We ran r²SCAN+rVV10 on ScAlTe3 in Ama2 and found that its electron effective mass parallel to the layers is 0.49 m₀, its DOS effective mass m$_d$* of the conduction band is 1.7 m₀, its electron effective density of states (Nc) at 300 K is 5.4e+19 cm^-3, its energy of the next conduction band above the lowest one is 0.00 eV, its hole mass is 0.38 m₀ and its in-plane effective mass of holes is 0.27 m₀. When ZrGeTe$_3$Se in Cmc2$_1$ is calculated with r²SCAN+rVV10, the electron effective mass parallel to the layers is 0.43 m₀, the DOS effective mass m$_d$* of the conduction band is 0.82 m₀, the electron effective density of states (Nc) at 300 K is 1.9e+19 cm^-3, the energy of the next conduction band above the lowest one is 0.00 eV, the hole mass is 0.59 m₀ and the in-plane effective mass of holes is 0.48 m₀.